NiPd in R-3m / WC / average DOS within approximately ±0.2 eV of the Fermi level: 1.671 states/eV per atom / average v_F: 2.738 10⁵ m/s / near-E_F spin polarization: -79.21 % / largest single-site spin moment (m_max): 0.816 μ_B
W2Re2Se7Te in Pm, +3% uniaxial strain along [100] / PBE+D3(BJ) / calculated electronic band gap: 0.00 eV